{"compound": "rhombohedral Cs6O(NO3)(N3)3", "space_group": "R-3c, rhombohedral", "method": "r²SCAN+rVV10", "mass per unit volume [g/cm^3]": 3.69, "formation energy with respect to competing phases [meV/atom]": 72, "E_coh per atom [eV per atom]": 3.78}
{"compound": "La2NbAg", "space_group": "P4/nmm", "method": "DFT (PBEsol)", "mass per unit volume [g/cm^3]": 7.65, "density of states at the Fermi level [per eV per atom]": 1.16}
{"compound": "tetragonal CeMnCl6", "space_group": "P4_2nm, tetragonal", "method": "r²SCAN+U", "mass per unit volume [g/cm^3]": 3.04, "formation energy with respect to competing phases [meV/atom]": 32}
{"compound": "WFeSi2", "space_group": "P-6m2", "method": "r2SCAN meta-GGA", "mass per unit volume [g/cm^3]": 9.19, "formation energy with respect to competing phases [meV/atom]": 253, "E_coh per atom [eV per atom]": 5.52, "density of states at the Fermi level [per eV per atom]": 0.27}
{"compound": "cubic Ir3Ge7", "space_group": "Im-3m, cubic", "method": "r2SCAN meta-GGA", "mass per unit volume [g/cm^3]": 10.93, "formation energy with respect to competing phases [meV/atom]": 10, "E_coh per atom [eV per atom]": 5.08, "density of states at the Fermi level [per eV per atom]": 0.07}
{"compound": "MoSe3", "space_group": "P212121", "method": "r²SCAN+rVV10", "mass per unit volume [g/cm^3]": 5.81, "formation energy with respect to competing phases [meV/atom]": 22, "E_coh per atom [eV per atom]": 4.07}
{"compound": "monoclinic AgAu(OH)2", "space_group": "C2, monoclinic", "method": "r²SCAN+rVV10", "mass per unit volume [g/cm^3]": 7.95, "formation energy with respect to competing phases [meV/atom]": 101, "E_coh per atom [eV per atom]": 3.42}
{"compound": "Ti3NbGe2", "space_group": "Amm2", "method": "r2SCAN meta-GGA", "mass per unit volume [g/cm^3]": 6.46, "formation energy with respect to competing phases [meV/atom]": -4, "E_coh per atom [eV per atom]": 5.37, "density of states at the Fermi level [per eV per atom]": 0.33}